With r2SCAN+rVV10, we obtain for Zn3Sn2P4Te (I-4m2) a modulus of rigidity of 38 GPa and a Young's modulus (Y) of 98 GPa.

Calculations on ZrGa2ZnN4 (I-42m, No. 121) with r2SCAN meta-GGA yield a modulus of rigidity of 67 GPa and a Young's modulus (Y) of 179 GPa.